[r2SCAN meta-GGA] orthorhombic LaYZr₂O₇ in Imma, No. 74 (remark: doubtful: the cell and its end members may not have kept one structure): ΔH_mix relative to La₂Zr₂O₇ (Fd-3m) and Y₂Zr₂O₇ (Fd-3m) = 3.875 meV/atom